Simulation summary

TiSi3O8 (P3) was studied in GGA-PBE (remark: doubtful), where its electron effective mass equals 4.41 m_e.
Ga2MnTi (Cmmm) ((001) in-plane biaxial strain of +2.25%) was studied in GGA-PBEsol, where its calculated bandgap energy equals 0.00 eV.